hybrid DFT (HSE06) gives an O atom (bonded to 1 Si at 1.62 Å and 2 Hf at 2.19 to 2.23 Å; 2.3 Å from the defect's centre; at the interface) at an O vacancy (charge +1; spin moment 1 μB; 0.7 Å into the monoclinic HfO2 from the interface) in a stack of HfO2 (monoclinic, (001) orientation) on SiO2 (amorphous) (remark: one small model of the interface) a q_IAO(O) in the ground state of -0.85 e.